formula, space group, theory, static dielectric constant κ, experiment
Lu3Y13O24, C2, r²SCAN, 12.8, -
BaGeTeO6, P-6c2, r²SCAN, 9.0, -
bixbyite aluminium oxide, -, r²SCAN, 9.5, "Al2O3 (α, corundum, R-3c): static permittivity = 9.5 (at 1 MHz)"
CsPO2N2H4, P4_32_12, r²SCAN, 5.5, -
BaAg2ZrS4, I222, r2SCAN and r2SCAN+rVV10, 12.7, -
Sc2TiO5, Cmc2_1, r²SCAN, 18.7, -
PbCl2-type barium chlorobromide, -, r2SCAN and r2SCAN+rVV10, 10.3, -
GaAlCrF6, C2, r2SCAN+U and HSE06, 11.9, -